natrite (sodium carbonate) (+2.4% (001) biaxial strain) was studied in GGA-PBE, where its E_strain equals 4.089 meV/atom and its direction-averaged in-plane stress σip (positive for tension) equals 2.430 GPa.
CuInW2O8 (P2) (under uniaxial strain of -1% in the [001] direction) was studied in GGA-PBEsol, where its E_strain equals 0.756 meV/atom.
SiGe (P3m1) (-0.75% uniaxial strain along [0001]) was studied in PW91, where its E_strain equals 0.680 meV/atom and its tension-positive uniaxial stress equals -1.315 GPa.
ordered Ge0.25Si0.75O2 (Immm) (-1.5% (010) biaxial strain) was studied in rigid-ion Morse (force field), where its E_strain equals 7.626 meV/atom and its direction-averaged in-plane stress σip (positive for tension) equals -9.676 GPa.
clausthalite (lead selenide) (under uniaxial strain of -1.6% in the [110] direction) was studied in GFN1-xTB (tight binding), where its E_strain equals 1.323 meV/atom and its tension-positive uniaxial stress equals -1.046 GPa.
Co3NiSi8 (Pmmm) (under uniaxial strain of +1% in the [001] direction) was studied in SevenNet-l3i5 (machine-learned potential), where its E_strain equals 0.467 meV/atom and its tension-positive uniaxial stress equals 1.195 GPa.
Within PET-MAD-S 1.6 (machine-learned potential), PdPtGeSi (Pm) (-3% (100) biaxial strain) is found to have an E_strain of 18.77 meV/atom and a direction-averaged in-plane stress σip (positive for tension) of -6.517 GPa.
Ga4Al4P3As5 (Pm) (+1.6% uniaxial strain along [010]) was studied in GFN1-xTB (tight binding), where its E_strain equals 1.567 meV/atom and its tension-positive uniaxial stress equals 1.378 GPa.
SiO2 (silica) (Pccn) (-0.8% (100) biaxial strain) was studied in MACE-MPA-0 (machine-learned potential), where its E_strain equals 1.111 meV/atom and its direction-averaged in-plane stress σip (positive for tension) equals -1.599 GPa.
ordered Si0.25Ge1.75Mo (Pm) (+1.5% (001) biaxial strain) was studied in PET-OMAD-S (machine-learned potential), where its E_strain equals 7.317 meV/atom and its direction-averaged in-plane stress σip (positive for tension) equals 4.985 GPa.
Rh2O3 (rhodium(III) oxide) (R-3c) (-0.75% (10-10) biaxial strain) was studied in MACE-MPA-0+D3(BJ) (machine-learned potential), where its E_strain equals 1.145 meV/atom and its direction-averaged in-plane stress σip (positive for tension) equals -2.240 GPa.
Within PET-OMAD-S (machine-learned potential), Ta2Si (ditantalum silicide) (I4/mcm) (+1.5% (001) biaxial strain, out-of-plane dimension fixed) is found to have an E_strain of 9.478 meV/atom and a direction-averaged in-plane stress σip (positive for tension) of 6.172 GPa.
Hf2P3I3 (Pm) (+2% (001) biaxial strain) was studied in rev-vdW-DF2, where its E_strain equals 4.433 meV/atom and its direction-averaged in-plane stress σip (positive for tension) equals 1.103 GPa.
Within GGA-PBEsol, monoclinic sodium hydroxide (+2.25% (010) biaxial strain) is found to have an E_strain of 1.649 meV/atom and a direction-averaged in-plane stress σip (positive for tension) of 1.418 GPa.
CsCl-type LaMg (+1% (110) biaxial strain) was studied in PET-OMAD-S (machine-learned potential), where its E_strain equals 1.146 meV/atom and its direction-averaged in-plane stress σip (positive for tension) equals 0.630 GPa.
ordered Mg0.5Zn0.5O (P3m1) (+3% (0001) biaxial strain) was studied in rigid-ion Morse (force field), where its E_strain equals 14.93 meV/atom and its direction-averaged in-plane stress σip (positive for tension) equals 6.534 GPa.